Within SevenNet-l3i5+D3(BJ) (machine-learned potential), Ga₆TeSe₂S₃ in No. 8 is found to have a volume per atom of 24 A^3/atom.